Computed values

transition-state theory on rev-vdW-DF2//r2SCAN+rVV10 predicts that the reaction O-H* + Hf(MeCp)2Me2 → O-Hf(MeCp)2Me* + CH4 (Hf(MeCp)2Me2 = dimethylbis(methylcyclopentadienyl)hafnium) at a full inhibitor layer of bis(dimethylamino)dimethylsilane (bound by SiMe2(NMe2)2 + H* → SiC4H12N* + C2H7N; 2.1 per nm²), less one molecule per cell, on amorphous SiO2 with 4.1 OH per nm² (1.45 nm² cell, gas at 10 Pa) (remark: not checked against measurements; one patch of a glass that a learned potential made; the reference layer relaxed to a lower form; the slab has a lower form; with estimated vibrations) has a log10(r_net / s⁻¹) per site at 150 °C, competing reactions neglected of -4.5, a log10(r_net / s⁻¹) per site at 250 °C, competing reactions neglected of -4.1 and a log10(r_net / s⁻¹) per site at 350 °C, competing reactions neglected of -3.9.
transition-state theory on optB88-vdW//r2SCAN+rVV10 predicts that the reaction HfCp(NMe2)3 → C11H22HfN3* + H* (by C-H scission; HfCp(NMe2)3 = (cyclopentadienyl)tris(dimethylamido)hafnium) at a full inhibitor layer of benzotriazole (bound by benzotriazole → C6H5N3*; 1.9 per nm²), less one molecule per cell, on clean Ru(0001) (cell footprint 1.57 nm², gas pressure set to 10 Pa) (remark: not checked against measurements; a spectator ligand has slipped on or left its metal; assumes that the H is carried off; with estimated vibrations) has a log10(r_net / s⁻¹) per site at 150 °C, competing reactions neglected of 3.7, a log10(r_net / s⁻¹) per site at 250 °C, competing reactions neglected of 1.9 and a log10(r_net / s⁻¹) per site at 350 °C, competing reactions neglected of 0.5.
transition-state theory on rev-vdW-DF2//r2SCAN+rVV10 predicts that the reaction Hf(NEtMe)4 → Hf(NEtMe)3* + NEtMe* (Hf(NEtMe)4 = tetrakis(ethylmethylamido)hafnium) at a full inhibitor layer of 3-hexyne (bound by hexyne → C6H9* + ½ H2; 3.4 per nm²), less one molecule per cell, on clean W(110) (cell footprint 1.48 nm², gas pressure set to 10 Pa) (remark: not checked against measurements; from a constrained structure, not a true saddle; the final products' energy is unknown; with estimated vibrations) has a log10(r_net / s⁻¹) per site at 150 °C, competing reactions neglected of -56.3, a log10(r_net / s⁻¹) per site at 250 °C, competing reactions neglected of -46.9 and a log10(r_net / s⁻¹) per site at 350 °C, competing reactions neglected of -40.5.
transition-state theory on rev-vdW-DF2//r2SCAN+rVV10 gives the reaction [C5H7O2]* + Hf(NMe2)4 → NMe2* + [C5H7O2]Hf(NMe2)3 (Hf(NMe2)4 = tetrakis(dimethylamido)hafnium) at a full inhibitor layer of acetylacetone (enol) (bound by Hacac + NH2* → C5H7O2* + NH3; 3.4 per nm²), less one molecule per cell, on non-crystalline Si3N4 with 4.3 surface NH2 and 4.3 surface NH per square nanometer (cell footprint 1.16 nm², gas pressure set to 10 Pa) (remark: not checked against measurements; from a constrained structure, not a true saddle; its edge-sharing tetrahedra may be unusually reactive; one patch of a glass that a learned potential made; the final products' energy is unknown; the slab has a lower form; with estimated vibrations) a log10(r_net / s⁻¹) per site at 150 °C, competing reactions neglected of -45.7, a log10(r_net / s⁻¹) per site at 250 °C, competing reactions neglected of -38.2 and a log10(r_net / s⁻¹) per site at 350 °C, competing reactions neglected of -33.1.
transition-state theory on optB88-vdW//r2SCAN+rVV10 gives the reaction O-H* + RuCp2 → O-Ru(C5H5)* + CpH (RuCp2 = bis(cyclopentadienyl)ruthenium) on amorphous HfO2 with 6.7 OH per nm² (1.19 nm² cell, gas at 10 Pa) (remark: r2SCAN+rVV10 missed its lab check on sticking probabilities; one patch of a glass that a learned potential made) a log10(r_net / s⁻¹) per site at 150 °C, competing reactions neglected of -12.7, a log10(r_net / s⁻¹) per site at 250 °C, competing reactions neglected of -9.5, a log10(r_net / s⁻¹) per site at 350 °C, competing reactions neglected of -7.8 and a log10(r_net / s⁻¹) per site at 450 °C, competing reactions neglected of -6.7.
transition-state theory on HSE06-D3(BJ)//r2SCAN+rVV10 predicts that the reaction [C6H6N]* + Mo(cht)(CO)3 → [C6H6N]Mo(cht)(CO)2* + CO (Mo(cht)(CO)3 = tricarbonyl(cycloheptatriene)molybdenum) at a full inhibitor layer of aniline (bound by aniline + OH* → C6H6N* + H2O; 4.5 per nm²) on a-Al2O3 (7.2 OH/nm²) (cell footprint 1.11 nm², gas pressure set to 10 Pa) (remark: not checked against measurements; from a constrained structure, not a true saddle; one patch of a glass that a learned potential made; the final products' energy is unknown; the slab has a lower form; with estimated vibrations) has a log10(r_net / s⁻¹) per site at 150 °C, competing reactions neglected of -66.6, a log10(r_net / s⁻¹) per site at 250 °C, competing reactions neglected of -54.3 and a log10(r_net / s⁻¹) per site at 350 °C, competing reactions neglected of -45.9.
transition-state theory on optB88-vdW//r2SCAN+rVV10 predicts that the reaction MoO2Br2 → MoO2Br* + Br* on bare TiN(100) (1.16 nm² cell, gas at 10 Pa) (remark: r2SCAN+rVV10 missed its lab check on sticking probabilities; the product can fall back, so it assumes a further step that takes 1 s) has a log10(r_net / s⁻¹) per site at 150 °C, competing reactions neglected of -5.7, a log10(r_net / s⁻¹) per site at 250 °C, competing reactions neglected of -4.5, a log10(r_net / s⁻¹) per site at 350 °C, competing reactions neglected of -3.7 and a log10(r_net / s⁻¹) per site at 450 °C, competing reactions neglected of -3.1.